We ran rev-vdW-DF2//r2SCAN+rVV10 on the reaction AsH* → As* + H* (decomposition of an adsorbed fragment; the group's H moves to a surface Si atom that is three or more bonds from its site) bridging neighbouring atoms of two dimers in one row (Si and Si) on (001)-(2×1) surface of Si, clean away from the reaction site (lateral cell area of 2.36 nm²) (remark: r2SCAN+rVV10 missed its lab check on barriers; the path was followed in a higher electronic state; the reference surface relaxed to a lower form) and found that its activation barrier is 1.10 eV and its reverse barrier is 1.79 eV.
When the reaction O-H* + HfCp2Cl2 → O-Hf(C5H5)Cl2* + CpH (HfCp2Cl2 = dichlorobis(cyclopentadienyl)hafnium) on hydroxylated monoclinic ZrO$_2$($\bar{1}$11) with 4.5 bridging OH nm⁻² (slab cell with a surface area of 1.33 nm²) is calculated with r2SCAN+rVV10 (remark: this method missed its lab check on barriers; a higher saddle may lie on the way; a lower path may exist; includes a rearrangement of the surface; other bonds change too), the activation barrier (from the adsorbed state) is 1.14 eV.